First-principles data

| Formula | Space group | Case | Theory | Remark | Principal ²⁷Al hyperfine value (smallest in size) [MHz] | Principal ²⁷Al hyperfine value (middle in size) [MHz] | Principal ²⁷Al hyperfine value (largest in size) [MHz] |
|---|---|---|---|---|---|---|---|
| α-Al₂O₃ | - | C-on-O substitution, charge -1, spin 1/2, about C2 symmetry, nucleus: Al with 5 O at 1.87 to 2.10 Å and 1 C at 1.96 Å, 1.96 Å from the atom with the most spin, mean of 2 alike | HSE06 | the isotropic part lacks core polarization | 51.4 | 51.9 | 71.0 |
| wurtzite AlN | P63mc | Cl on N's site, charge +1, spin 1/2, about Cs symmetry, nucleus: Al with 4 N at 1.86 to 1.90 Å, 4.91 Å from the atom with the most spin, mean of 2 alike | HSE06 | the isotropic part lacks core polarization | 33.8 | 33.9 | 38.5 |